1. orthorhombic FeSe [Cmme, No. 67], (001)-plane biaxial strain: -1.5%: r2SCAN+rVV10 average DOS within approximately ±0.4 eV of the Fermi level 0.370 states/eV per atom, maximum spin magnetic moment on a single atom 2.828 μB
2. WHfS<sub>4</sub> [P-3m1, No. 164]: rev-vdW-DF2 average DOS within approximately ±0.4 eV of the Fermi level 0.119 states/eV per atom